Computed values

| formula | space group | theory | result |
|---|---|---|---|
| tetragonal Ge2TeZr5 | I4/mcm | r2SCAN | computed band gap with spin-orbit coupling 0.00 eV |
| orthorhombic Hf2MgN4Sc | Imma | r2SCAN | computed band gap with spin-orbit coupling 0.00 eV |
| Ca2Pt5Be4 | Fmmm | r2SCAN | computed band gap with spin-orbit coupling 0.00 eV |
| BiZn2IrO8 | Cmmm | r2SCAN | computed band gap with spin-orbit coupling 0.00 eV |
| trigonal InPt2Se3 | P-3m1 | HSE06 | computed band gap with spin-orbit coupling 0.00 eV |
| Ba4Bi3ZnO12 | Im-3m | r2SCAN | computed band gap with spin-orbit coupling 0.00 eV |
| tetragonal F8PbSrZn2 | I-4 | HSE06 | computed band gap with spin-orbit coupling 6.18 eV; computed least direct gap with spin-orbit coupling 6.18 eV |
| tetragonal Au2BaGe2 | I4/mmm | r2SCAN | computed band gap with spin-orbit coupling 0.00 eV |